Within r2SCAN+rVV10, InGeF3 in P21 is found to have a mean Bader basin volume V_Bader of In of 28.1 Å³, a mean Bader basin volume V_Bader of Ge of 17.2 Å³ and a mean Bader basin volume V_Bader of F of 14.8 Å³. Within r2SCAN+U, Li3Fe2(AsO4)3 in P21/c is found to have a mean Bader basin volume V_Bader of Li of 3.2 Å³, a mean Bader basin volume V_Bader of Fe of 7.7 Å³, a mean Bader basin volume V_Bader of As of 7.7 Å³ and a mean Bader basin volume V_Bader of O of 15.6 Å³. Within r2SCAN+U, MnPO4 in Pnma is found to have a mean Bader basin volume V_Bader of Mn of 8.5 Å³, a mean Bader basin volume V_Bader of P of 2.7 Å³ and a mean Bader basin volume V_Bader of O of 14.5 Å³. Within DFT-r2SCAN, monoclinic Cu5Au3Zn3 in Cm, monoclinic is found to have a mean Bader basin volume V_Bader of Cu of 12.3 Å³, a mean Bader basin volume V_Bader of Au of 19.5 Å³ and a mean Bader basin volume V_Bader of Zn of 12.0 Å³. Within DFT-r2SCAN, RuB in Immm is found to have a mean Bader basin volume V_Bader of Ru of 13.6 Å³ and a mean Bader basin volume V_Bader of B of 6.9 Å³. Within r2SCAN+rVV10, monoclinic C7H17NaO10 in P2_1, monoclinic is found to have a mean Bader basin volume V_Bader of Na of 8.2 Å³, a mean Bader basin volume V_Bader of H of 3.6 Å³, a mean Bader basin volume V_Bader of C of 6.0 Å³ and a mean Bader basin volume V_Bader of O of 16.2 Å³. Within r2SCAN+rVV10, BaSrAuP in F-43m is found to have a mean Bader basin volume V_Bader of Ba of 25.4 Å³, a mean Bader basin volume V_Bader of Sr of 19.5 Å³, a mean Bader basin volume V_Bader of Au of 32.6 Å³ and a mean Bader basin volume V_Bader of P of 34.7 Å³. Within DFT-r2SCAN, monoclinic Th2(BO4)(PO4) in P2_1/c, monoclinic is found to have a mean Bader basin volume V_Bader of Th of 17.0 Å³, a mean Bader basin volume V_Bader of B of 1.1 Å³, a mean Bader basin volume V_Bader of P of 2.6 Å³ and a mean Bader basin volume V_Bader of O of 12.3 Å³.